{"formula": "Ge4SeS3", "sg": "P-1", "case": "Bi on Se's site, an ordered alloy", "xc": "r2SCAN+rVV10", "remark": "this charge state isn't settled", "distance from the Bi atom to its nearest neighbour, Ge (charge +1) [Å]": 2.76, "displacement of the Bi atom from the lattice site (charge +1) [Å]": 0.29}